Computed values

DFT-PBEsol run on GeSi3O8 in Pmmm, neutral oxygen monovacancy (V(O)) (site 2 of 4), 36-atom supercell finished: average outward displacement of the defect's nearest neighbors = -0.027 angstrom, maximum change in position of a host atom = 0.066 angstrom
DFT-PBE run on β-Si3N4, neutral nitrogen monovacancy (V(N)) (site 1 of 2), 28-atom supercell finished: average outward displacement of the defect's nearest neighbors = -0.080 angstrom, maximum change in position of a host atom = 0.082 angstrom
DFT-PBEsol run on W2Ge3 (tungsten germanide) in I4/mmm, neutral antisite germanium on the tungsten sublattice (Ge(W)), 25-atom supercell finished: average outward displacement of the defect's nearest neighbors = 0.064 angstrom, maximum change in position of a host atom = 0.121 angstrom
DFT-PBE run on B1 ZnO, neutral oxygen monovacancy (V(O)), 32-atom supercell finished: average outward displacement of the defect's nearest neighbors = -0.058 angstrom, maximum change in position of a host atom = 0.058 angstrom
r2SCAN+D3(BJ) run on TaNb3S4Se4 in P3m1, neutral Nb vacancy (site 1 of 3), 36-atom cell finished: average outward displacement of the defect's nearest neighbors = -0.018 angstrom, maximum change in position of a host atom = 1.137 angstrom
DFT-PBE run on ZrRuNiSi2 (zirconium ruthenium nickel silicide) in I-4m2, neutral ruthenium monovacancy (V(Ru)), 25-atom supercell finished: average outward displacement of the defect's nearest neighbors = -0.214 angstrom, maximum change in position of a host atom = 0.214 angstrom
DFT-PBE run on Pb3ZrTi2O9 (lead zirconium titanium oxide) in P4mm, neutral oxygen monovacancy (V(O)) (site 1 of 6), 30-atom supercell finished: average outward displacement of the defect's nearest neighbors = 0.016 angstrom, maximum change in position of a host atom = 0.210 angstrom
DFT-r2SCAN run on Li3Al2GaO6 (lithium aluminum gallium oxide) in C2/m, neutral lithium monovacancy (V(Li)) (site 1 of 2), 48-atom supercell finished: average outward displacement of the defect's nearest neighbors = 0.055 angstrom, maximum change in position of a host atom = 0.111 angstrom